First-principles data

bare Ru(0001) slab, surface Ru atom (bonded to 9 Ru, and to Cl and Al of the adsorbate; level with the adsorbate-free surface's top heavy atom) beside reacted AlCl3 (split into AlCl2 (on Ru) and Cl (on Ru)), adsorbed at an areal density of 0.99/nm² | r2SCAN on r2SCAN+rVV10 geometries (remark: other products may be lower) | Bader charge of Ru (ground state): 0.07 e | Bader charge of Ru (with the core hole, counting its charge): -0.21 e